francium silver bismuth bromide (Fr$_2$AgBiBr$_6$) in Fm-3m by HSE06 -> computed least direct gap 3.20 eV, computed band gap with spin-orbit coupling 1.76 eV, computed least direct gap with spin-orbit coupling 2.38 eV
cesium silver tungsten sulfide (CsAgWS$_4$) in P2$_1$/m by r2SCAN+rVV10 -> computed band gap 1.9 eV
bismuth nickel tantalum oxide (BiNiTaO$_6$) in P4$_2$nm by r2SCAN+U -> mean Bader basin volume (Bi) 12.4 Å³, mean Bader basin volume (Ni) 9.0 Å³, mean Bader basin volume (Ta) 9.1 Å³, mean Bader basin volume (O) 12.9 Å³
strontium copper neptunium sulfide (Sr$_2$Cu$_2$NpS$_5$) in C2/m by r²SCAN -> hole mass (along b) 0.53 m_e, hole mass (at 3° from a) 2.9 m_e, hole mass (at 3° from the normal to the ab plane) 4.9 m_e
Au$_8$Zn$_3$Al$_2$ intermetallic in Cmmm by r²SCAN -> colour CIELAB (L*) 90, colour CIELAB (a*) -1, colour CIELAB (b*) 5, colour CIELAB (C*) 5
Pd4Au3Al in I4/mmm by r²SCAN -> bulk modulus 170 GPa
TaCo$_3$In$_2$ intermetallic in P4/mmm by r²SCAN -> formation energy 0.0 eV/atom
FeNi$_5$ intermetallic in Amm2 by r²SCAN -> electrons per atom (filled shells, Fe 3d) 6.6, band centre from the Fermi level (filled shells, Fe 3d) -3.33 eV, electrons per atom (filled shells, Ni 3d) 8.8, band centre from the Fermi level (filled shells, Ni 3d) -2.38 eV
PbHgHF6 in P1 by r²SCAN -> volume 14 Å³/atom
claudetite II (As$_2$O$_3$) by r2SCAN+rVV10 -> electrons per atom (filled shells, As 4s) 1.4, band centre from the valence band top (filled shells, As 4s) -7.32 eV, electrons per atom (filled shells, As 4p) 1.7, band centre from the valence band top (filled shells, As 4p) -4.15 eV, electrons per atom (filled shells, O 2p) 4.9, band centre from the valence band top (filled shells, O 2p) -3.71 eV
Cu$_2$ZnSiSe$_2$S$_2$ in Fmm2 by r²SCAN -> shear modulus 34.6 GPa, Young's modulus 90.5 GPa, Poisson ratio 0.31, density 4.73 g/cm³, hydrostatic bulk modulus 79.0 GPa, universal anisotropy index 0.74
NaZnAsO$_4$ in P6$_3$ by r2SCAN shifted to the HSE06 gap -> onset of direct absorption at 1 per μm 5.28 eV, computed onset above band gap 0.31 eV, onset of direct absorption at 10 per μm 5.83 eV, direct absorption at 589 nm 0.00 per μm, efficiency of an ideal solar cell 0.5 μm thick by direct absorption 0.0 %